According to HSE06 hybrid DFT, N-site Se (SeN) in aluminum nitride (charge 0, spin 1/2, about Cs symmetry, nucleus: N with 4 Al at 1.85 to 1.90 Å, 3.25 Å from the atom with the most spin) has a ¹⁴N isotropic hyperfine coupling constant of 32.0 MHz, a nitrogen-14 anisotropic hyperfine parameter (A∥ − a)/2 of 2.10 MHz, an e²Qq/h (¹⁴N) of -0.24 MHz, an electric field gradient asymmetry parameter of 0.45, an integrated spin magnetization in the atom's Voronoi volume of 0.059 electrons and a site-projected net spin of s character (PAW sphere) of 0.010 electrons.